An O atom (bonded to 2 In and 1 Ga; 3.41 Å from the defect) at interstitial H (charge +1; as a hydroxyl; nearest metals In at 2.5 Å, In at 2.6 Å, In at 2.6 Å, In at 2.8 Å and In at 3.1 Å) in non-crystalline In–Ga–Zn oxide with [In]:[Ga]:[Zn] = 10:1:1 was studied in r2SCAN (remark: not checked against measurements; a learned potential made the glass; includes a lasting rearrangement of the glass; without the cell's charged background, about 0.2 eV higher per unit of positive charge; with the core hole its sign may differ), where its initial-state O 1s binding-energy shift (relative to its element's mean in the defect-free film) equals 0.29 eV and its initial-state O 1s binding-energy shift (relative to the same atom without the defect) equals 0.44 eV.
Within r2SCAN, a (001) slab of palladium monosilicide (space group Pnma, no. 62) (MnP prototype, axis order b < a < c, 18.4-Å slab, 1×1 relaxation cell, cleavage between planes spaced 0.89 Å, Si termination on both surfaces, Pd at a depth of 0.72 Å below the outermost atom) is found to have an outward displacement from the bulk site of -0.10 Å, a lateral displacement from the bulk site of 0.07 Å, a Bader charge of -0.75 e and a shortest Pd-Si distance of 2.417 Å.
HCl* decomposition into Cl* and H* on the Si-terminated (101̄2) surface of NbSi₂ precovered with 3.9 SiCl species per nm² (slab area 1.53 × 10⁻¹⁴ cm² per cell) was studied in optB88-vdW//rev-vdW-DF2 (remark: the same calculation in rev-vdW-DF2 missed its lab check on clean surfaces' barriers; the clean surface's value is doubtful), where its energy of the transition state less that on the clean surface, both relative to the gas equals 0.15 eV.
SiH(CH₃)₃* dissociation into SiH(CH₃)₂* and CH₃* on O-precovered Ru(0001) (9.8 O/nm²) (slab area 1.02 × 10⁻¹⁴ cm² per cell) was studied in harmonic transition-state theory on r2SCAN+rVV10//rev-vdW-DF2 (remark: the same calculation in rev-vdW-DF2 missed its lab check on clean surfaces' barriers; the barrier may be too high, as the path starts above the reactants' lowest state; the layer rearranges into a higher form than its reference, and a lower one may exist; any barrier to entering the layer is left out; DFT didn't follow the whole path; may be too fast, as any rise to the separated fragments isn't counted), where its log10 of the reaction probability per collision from the gas (300 °C, if the layer doesn't block it) equals -4.6.
Within r2SCAN, the F_O defect in a-In-Ga-Zn-O with a cation ratio of In:Ga:Zn = 3:1:2 (substitutional on O, original coordination Zn 1.94 Å / Ga 1.95 Å / Zn 2.06 Å / In 2.24 Å) (remark: a learned potential made the glass; not checked against measurements; one site in one model; one of its charges may have a lower form; may include the glass's own relaxation; includes a lasting rearrangement of the glass; in a larger cell the conduction band may take its electrons) is found to have a transition level below conduction band (+1/-1) of -2.02 eV.
A Zn atom (neighbours O at 1.90, 2.05 and 2.09 Å; nearest metal Zn at 2.65 Å; 1.9 Å from the defect) at an O vacancy holding one H (charge 0; as H on metal; the missing O was bonded to 1 Ga and 3 Zn; nearest metals Zn at 1.8 Å, Ga at 1.9 Å, Zn at 1.9 Å, Zn at 2.0 Å and Zn at 3.7 Å) in a-GaZnO (Ga:Zn = 1:1) was studied in HSE06 on r2SCAN geometries (remark: not checked against measurements; a learned potential made the glass; it may ionize in a larger cell; the isotropic part lacks core polarization; this form is never the stable one in HSE06), where its isotropic ⁶⁷Zn hyperfine coupling equals 387 MHz, its principal ⁶⁷Zn hyperfine value (smallest in size) equals 374 MHz, its principal ⁶⁷Zn hyperfine value (middle in size) equals 377 MHz and its principal ⁶⁷Zn hyperfine value (largest in size) equals 409 MHz.
the reaction N₂H₄* + F* → NH₂NH* + HF* on the Ir(100) surface was studied in harmonic transition-state theory on optB88-vdW//rev-vdW-DF2 (remark: the same calculation in rev-vdW-DF2 missed its lab check on barriers), where its log10 of the backward rate constant in s⁻¹ (300 °C, per site at unit coverages) equals 10.7.
The reaction O-SiH3* + MeOH → O-SiH2(OMe)* + H2 (co-reactant's ligand exchange; following O-H* + SiH3(NiPr2) → O-SiH3* + HNiPr2; the grafted Si is bonded to one O of the surface) on α-cristobalite SiO₂(101) at a hydroxyl coverage of 4.9 nm⁻² (one OH per silanol Si) (simulation box cross-sectional area: 1.63 nm2) was studied in r2SCAN+rVV10, where its length of the new Si-O bond in the product equals 1.65 Å and its length of the new H-O bond in the product equals 0.99 Å.
Within DD-PBE0 on HSE06 geometries, the (Oᵢ–Fᵢ) defect complex in zinc blende SiGe (an ordered alloy, charge 0, spin 1/2, about Cs symmetry, nucleus: F with 1 Si at 1.69 Å, part of the defect, 4.48 Å from the atom with the most spin) (remark: this charge is never the stable one; sensitive to the k-mesh) is found to have an isotropic ¹⁹F hyperfine coupling a of 16.0 MHz, an axial ¹⁹F hyperfine coupling b (A∥ = a + 2b) of 16.0 MHz and a net spin on the atom (in its Voronoi cell) of 0.010 electrons.
Within r2SCAN on HSE06 geometries, Os_Zn in wurtzite zinc monoxide (charge +3, spin 1/2, about Cs symmetry, nucleus: Zn with 3 O at 1.89 to 1.97 Å, 3.11 Å from the atom with the most spin) (remark: the isotropic part lacks core polarization) is found to have an isotropic ⁶⁷Zn hyperfine coupling a of 15.9 MHz and an axial ⁶⁷Zn hyperfine coupling b (A∥ = a + 2b) of 0.53 MHz.
A surface O atom (bonded to H and 2 La, and to Al of the adsorbate; donating an H bond to O; 0.2 Å above the adsorbate-free surface's top heavy atom) beside the adsorbed product of the step O-AlEt2* + H2O → O-AlEt(OH)* + C2H6 (earlier: AlEt3 monomer binds at O-H and loses Et as C2H6) on hydroxylated (0001) surface of hexagonal La₂O₃ with 10.0 OH groups per nm² (adsorbed at a surface density of 0.83 × 10¹⁴ per cm²) was studied in r2SCAN on r2SCAN+rVV10 geometries (remark: one of several forms of this termination; the surface is metastable, as it has a lower form; the product may have lower forms; a little less sure, as it converged slowly), where its Bader charge of O (with the core hole, counting its charge) equals -0.91 e.
Within r2SCAN+rVV10//rev-vdW-DF2, the reaction Mo((CH3)3CN)2(N(CH3)2)2* → Mo(CH3C(CH2)(CH3)N)((CH3)3CN)(N(CH3)2)2* + H* on Mo(321) precovered with 16.2 B per nm² (1.67 nm² cell) (remark: the same calculation in rev-vdW-DF2 missed its lab check on clean surfaces' barriers; the barrier may be far too high, as the path may not begin at the reactant's lowest pose; the clean surface was searched harder than the layer) is found to have an energy of the transition state less that on the clean surface, both relative to the gas of 1.75 eV.
A surface Hf atom (bonded to 6 O, and to F of the adsorbate; 1.8 Å below the adsorbate-free surface's top heavy atom) beside intact adsorbed TiF4 on a-HfO₂ with OH coverage of 6.7 nm⁻² (adsorbed at a surface density of 0.84 × 10¹⁴ per cm²) was studied in HSE06 ΔSCF on r2SCAN+rVV10 geometries (remark: its lab check passed, but had no case like this; one small patch, and a learned potential made the glass; partly dissociated, with a bond stretched by over 18%; a bond of the surface opens; less sure for a transition metal in a compound), where its core-level Hf 4f7/2 binding-energy shift (relative to the substrate's own line) equals 0.74 eV.
Within rev-vdW-DF2, dissociation of adsorbed CH₃CH into adsorbed CH₃ and CH on the Al-terminated (110) surface of D0₂₃ ZrAl₃ is found to have a C-C distance in the transition state (breaking bond) of 2.21 Å, a magnitude of the transition state's imaginary frequency (rigid slab) of 468 cm-1, a net Bader charge on the adsorbate in the transition state of -1.76 e and a zero-point correction to the forward barrier of -0.10 eV.
Within RPBE on r2SCAN geometries, the recoil ejection of O from the surface of bare amorphous InGaZnO4 (kick along the outward normal to the O atom, which has 2 O-Ga bonds to the surface and lies 0.38 Å below the highest atom, 1.16 nm² cell at 0 K) (remark: not checked against measurements; a learned potential made the glass) is found to have a frozen-atom removal energy (to take neutral O far away with every atom frozen) of 5.81 eV.
A Zn atom (bonded to 4 O; 3.74 Å from the defect) at an O vacancy with one H 2.5 Å away (charge -1; as H on metal; the missing O was bonded to 2 Ga and 1 Zn; the metals nearest to the vacant site are Ga at 1.4 Å, Zn at 1.6 Å, Ga at 2.9 Å, Ga at 3.4 Å and Zn at 3.4 Å) in non-crystalline In–Ga–Zn oxide with [In]:[Ga]:[Zn] = 2:3:1 was studied in LAK on r2SCAN geometries (remark: such values missed their lab check; a learned potential made the glass; metals trap two of the electrons, and in HSE06 such forms are almost never as stable as charge +1), where its quadrupole coupling C_Q of ⁶⁷Zn equals 31.3 MHz.
The (Cl_O–C_O) defect complex in monoclinic zirconium(IV) oxide (space group P2₁/c, no. 14) (most stable configuration of each charge state) was studied in DD-r2SCAN (remark: not checked against measurements), where its lowest principal value of the elastic dipole (positive if it expands the crystal) (charge -1, Fermi level at the valence band top) equals 10.2 eV, its middle principal value of the elastic dipole (positive if it expands the crystal) (charge -1, Fermi level at the valence band top) equals 26.8 eV and its highest principal value of the elastic dipole (positive if it expands the crystal) (charge -1, Fermi level at the valence band top) equals 33.8 eV.
the reaction Rh(C2H4)2(Cp)* → Rh(C2H4)2* + (Cp)* on Rh(111) precovered with 3.8 NH per nm² (slab area 1.57 × 10⁻¹⁴ cm² per cell) was studied in RPBE//rev-vdW-DF2 (remark: the clean surface's value is doubtful; only an estimate, as no saddle converged), where its energy of the transition state less that on the clean surface, both relative to the gas equals 1.12 eV.
An O atom (bonded to 2 Ga; 2.56 Å from the defect) at an O vacancy holding one H (charge +1; as H on metal; the missing O was bonded to 3 Ga; nearest metals Ga at 1.5 Å, Ga at 1.9 Å, Ga at 3.4 Å, Ga at 3.6 Å and Ga at 3.6 Å) in a-InGaO (In:Ga = 1:5) was studied in HSE06 on r2SCAN geometries (remark: such values missed their lab check; a learned potential made the glass; includes a lasting rearrangement of the glass), where its quadrupole coupling C_Q of ¹⁷O equals -7.72 MHz.
V_O near the interfaces of SiO₂ on polar-terminated Al₀.₂₅Ga₀.₇₅N (1.0 Å deep in a-SiO₂ beyond interface no. 1 (metal-polar Al₀.₂₅Ga₀.₇₅N(0001)), 1 Al and 1 Si around the site) was studied in HSE06 (remark: one site in one model; includes a wider rearrangement of the stack; this method missed its lab check; includes rebonding), where its mass-weighted displacement ΔQ between the charge states (+2/0) equals 19.5 amu^½ Å.
Within HSE06, the (Ge_Y–Ca_Y) defect complex in cubic yttrium sesquioxide (space group Ia3̄, no. 206) (charge +2, spin 1, on the Y site with 6 O at a mean 2.28 Å and the Y site with 6 O at a mean 2.28 Å, about C1 symmetry, nucleus: Ca with 6 O at 2.30 to 2.68 Å, part of the defect, 2.38 Å from the atom with the most spin) is found to have a quadrupole coupling eQVzz/h of ⁴³Ca of -4.50 MHz, a field-gradient asymmetry η of 0.54, a net spin on the atom (in its Voronoi cell) of -0.004 electrons, a net s spin on the atom (in its PAW sphere) of -0.001 electrons and a net d spin on the atom (in its PAW sphere) of -0.002 electrons.
Within RPBE on rescaled r2SCAN geometries, (111) cleavage with Sc replacing Co atoms at the fracture plane in cobalt disilicide (space group Fm3̄m, no. 225) (C1 fluorite type, Sc density 2.05 nm⁻² (1/4 planar primitive cells), cell kept neutral, split between atomic planes 1.53 Å apart, Si as the outermost layer on each side) (remark: not checked against measurements) is found to have a change in the relaxed work of separation per Sc atom (its segregation energy from the crystal to the new surface, negative if it embrittles) of -1.74 eV, a relative change in the relaxed work of separation (from the pure crystal's) of -21.2 % and a relaxed work of separation (both faces together) of 2.07 J/m².
The band of the Si-C stretch of CH3 bonded to Si (one mode per cell) at the reacting site after the step SiH3CH3(g) → SiH3* + CH3* (at the two atoms of one dimer (bare Si and bare Si)) on otherwise H-covered Si(001)-2×1 (2.4 nm² cell) was studied in rev-vdW-DF2 (remark: not checked against measurements; the product may have lower forms), where its infrared intensity (per cell, field normal to the surface) equals 3.4 km/mol.
Within HSE06, the (Cᵢ–Al_C) defect complex in cubic diamond (carbon) (charge 0, spin 1/2, about C1 symmetry, nucleus: C with 4 C at 1.52 to 1.56 Å, 2.26 Å from the atom with the most spin) is found to have an isotropic ¹³C hyperfine coupling a of 40.2 MHz, an axial ¹³C hyperfine coupling b (A∥ = a + 2b) of 3.94 MHz, a net spin on the atom (in its Voronoi cell) of 0.034 electrons, a net s spin on the atom (in its PAW sphere) of 0.006 electrons and a net p spin on the atom (in its PAW sphere) of 0.018 electrons.
Within r2SCAN ΔSCF, a hydroxyl's O at an O vacancy holding two H (charge +2) in amorphous-phase Ga₂O₃ (remark: a learned potential made the glass; without the cell's charged background, about 0.2 eV higher per unit of positive charge) is found to have a core-level O 1s binding-energy shift (relative to its element's mean in the defect-free film, mean over 8 sites) of 1.40 eV, a core-level O 1s binding-energy shift (relative to its element's mean in the defect-free film, lowest of 8 sites) of 0.73 eV and a core-level O 1s binding-energy shift (relative to its element's mean in the defect-free film, highest of 8 sites) of 2.06 eV.
Within TASK, an O vacancy with added S near the interface of orthorhombic Hf0.5Zr0.5O2(100) on amorphous SiO2 (0.3 Å into the orthorhombic Hf0.5Zr0.5O2 from interface 1) (remark: one site in one model; shallow levels aren't counted; the passivant doesn't stay bonded at the defect; the defect moves or rebonds away from this site; includes a wider rearrangement of the stack; a more oxidized form may be more stable; a charge that is stable in HSE06 wasn't tried in r2SCAN; its depth differs with its charge) is found to have a stable charge with the Fermi level at the VBM of orthorhombic Hf0.5Zr0.5O2 of 6 e and a stable charge with the Fermi level at the CBM of orthorhombic Hf0.5Zr0.5O2 of -1 e.
Within r2SCAN+rVV10 on rev-vdW-DF2 geometries, an ordered monolayer of the silanetriol C12H25F3O3Si (O-H* + R-Si(OH)3 → O-Si(OH)2R* + H2O, R = 12,12,12-trifluorododecyl) on 4H-SiC(0001) with one OH on every top-layer Si atom (Γ = 4.07 molecules nm⁻², 1/cell) (remark: not checked against measurements; on the hexagonally stacked one of this polytype's two terraces; the silanes aren't cross-linked) is found to have a reaction energy per molecule (from the uncoated surface and the gas, negative if favourable) of -1.44 eV.
the reaction Ti(N(CH3)2)4* → Ti(N(CH3)2)3* + N(CH3)2* on Si-terminated C54-TiSi2(111) precovered with 7.7 CH3 per nm² (slab area 1.82 × 10⁻¹⁴ cm² per cell) was studied in RPBE//rev-vdW-DF2 (remark: the surface itself rearranges; the barrier may be too high, as the path starts above the reactants' lowest state; the layer rearranges into a higher form than its reference, and a lower one may exist; the reactant is unbound in this method, so this means little), where its activation barrier from the adsorbed reactant equals 3.70 eV.
Within PBEsol, the open ledge along [112̄] on the (111) surface terminated by the Ti layer of titanium(III) nitride (space group Fm3̄m, no. 225) ((153) vicinal surface, unreconstructed, single-layer step, terrace 4.5 Å, lowest-energy edge termination in PBEsol at midway chemical potentials, lowest-coordinated atom Ti with 3 neighbours, +1 N per period w.r.t. bulk and terraces, for N with coordination 4 within 2.53 Å) is found to have an outward displacement from the bulk site (normal to the vicinal surface) of -0.02 Å and a mean change in its bond lengths from the bulk of -3.5 %.
Within PBEsol on r2SCAN geometries, Pd_Al in gold dialuminide (space group Fm3̄m, no. 225) (element-rich limits at μi = μi(pure element) or where a vacancy formation energy reaches zero, other compounds neglected) (remark: not checked against measurements) is found to have a solution energy (Au-rich, Pd from bulk Pd) of -0.18 eV and a solution energy (Al-rich, Pd from bulk Pd) of 0.49 eV.
polar orthorhombic (Pca21) HfO2 with Mg on 6.25% of the cation sites and W on 6.25% of the cation sites (stress-free, one quasi-random Hf28Mg2W2O64 cell, uniform polarization reversal with oxygen crossing the cation planes, through Pbcm) was studied in r2SCAN+rVV10, where its mean travel of the anions relative to the cations equals 0.705 Å and its effective charge of an anion over its travel equals -2.01 e.
Within r2SCAN+rVV10, a single Ti adatom on Ag(111) with both in-plane lattice constants reduced by 3% (remark: this method missed its lab check on metal adatoms) is found to have an adsorption energy from the free atom (negative if bound) of -2.429 eV.